Compound	Case	Functional	Remark	Trap level Et − Ev (-/2-) [eV]	Trap depth Ec − Et (-/2-) [eV]
monoclinic zirconium(IV) oxide	substitutional rhenium impurity at the zirconium site (Re_Zr), μ_tot(q = -1) = 2 μB, μ_tot(q = -2) = 1 μB, q = -2 in a metastable atomic configuration	HSE	one charge is never the lowest (negative U)	5.10	0.19